First-principles data

When SiC (P63mc) is measured, the Young's modulus is 405 GPa (4-layer polytype, ceramic, mixed 4H/6H, powder with 3.36 wt% O, 3.15 g/cm3), the Poisson's ratio is 0.21 (4-layer polytype, 298 K, 4H or 6H polytype) and the Knoop hardness is 23.9 GPa (4-layer polytype, ceramic, 300 g load, mixed 4H/6H, powder with 0.98 wt% O, 3.12 g/cm3). When SiC (phase not stated) is measured, the shear modulus is 169 GPa (296 K, listed among synthetic fibers). GFN1-xTB (tight binding) predicts that 4H-SiC in #186 (initially P63mc, polymorph 1) has a shear modulus (Hill average) of 135.0 GPa, a Young's modulus (Hill average) of 331.8 GPa, an energy relative to the P-6m2 structure of -394.7 meV/atom, a Poisson's ratio (Hill average) of 0.229 and a Vickers hardness (empirical estimate) of 20.39 GPa.